compound; system; method; remark; s-channel spin population in the atom's projector augmented-wave sphere [electrons]; p-projected spin density integrated over the atomic PAW sphere [electrons]; d-projected spin population within the atomic PAW sphere [electrons]
amorphous form of Ga₂O₃; "Ga atom (neighbours O at 1.82, 1.88 and 1.88 Å; nearest metal Ga at 3.15 Å; 1.83 Å from the defect) with the most spin in its sphere at an O vacancy (charge +1; the missing O was bonded to 3 Ga; nearest metals Ga at 1.8 Å, Ga at 1.9 Å, Ga at 2.2 Å, Ga at 3.4 Å and Ga at 3.5 Å)"; r²SCAN; "a learned potential made the glass; this form is never the stable one in HSE06"; 0.128; 0.119; 0.006
amorphous InGaZnO4 of low density (4.75 g/cm³); "In atom (neighbours O at 2.06, 2.10, 2.13, 2.18 and 2.23 Å; H at 2.30 Å; nearest metal Ga at 2.90 Å; 2.3 Å from the defect) at interstitial H (charge 0; as H on metal; nearest metals In at 2.3 Å, In at 2.5 Å, In at 2.6 Å, Ga at 2.7 Å and In at 2.8 Å)"; HSE06 on r²SCAN geometries; "a learned potential made the glass; the structure isn't a minimum in HSE06; this form is never the stable one in HSE06"; -0.007; -0.002; 0.007